First-principles data

- monoclinic ZrO₂ in P2₁/c, no. 14, Cl_{O}-Sc_{Zr} associate, charge -1, spin 1/2, on the O site with 3 Zr at a mean 2.09 Å, about C1 symmetry, nucleus: Zr with 7 O at 2.05 to 2.30 Å, 3.29 Å from the atom with the most spin: hybrid DFT (HSE06) (remark: hardly checked against measurements for such a metal; much of the isotropic part may be the PAW potential's error; the isotropic part is numerically unsure by about 3 MHz; the orbital term is left out, and may be large; the isotropic part lacks core polarization) ⁹¹Zr isotropic hyperfine coupling constant 5.79 MHz
- SiH₃ adsorbed on Ni/Si-terminated NiSi(111) precovered with 1.3 iPr-amd per nm², 1.54 nm² cell, iPr-amd: N,N'-diisopropylacetamidinate: rev-vdW-DF2 Bader net charge Q_ads -0.08 e, work-function difference between the surface with and without the adsorbate 0.08 eV, highest harmonic vibrational frequency of the adsorbate 2118 1/cm
- Ru in Fm3̄m, no. 225, pulled along [100] under a steady isostatic pressure of 8 GPa, otherwise free to deform, stress and strain zeroed after pressurization: DFT (r2SCAN) (remark: past the first instability in r2SCAN) relative change in volume ΔV/V_0 under 25% tensile strain 11.4 %, relative change in volume ΔV/V_0 under 27.5% tensile strain 12.6 %, relative change in volume ΔV/V_0 under 30% tensile strain 13.8 %, relative change in volume ΔV/V_0 under 32.5% tensile strain 14.8 %
- reaction Al(CH3)2Cl* → Al(CH3)Cl* + CH3* on Al-terminated RuAl(100) precovered with 3.1 (Cp) per nm², lateral cell area: 1.61 nm²: harmonic transition-state theory on r²SCAN+rVV10//rev-vdW-DF2 (remark: the same calculation in rev-vdW-DF2 missed its lab check on clean surfaces' barriers; the saddle has no imaginary mode on a rigid slab; may be too fast, as any rise to the separated fragments isn't counted) log10(k_1/s⁻¹), forward step, T = 200 °C -5.2, log10(k_1/s⁻¹), forward step, T = 300 °C -2.4, log10(k_1/s⁻¹), forward step, T = 400 °C -0.3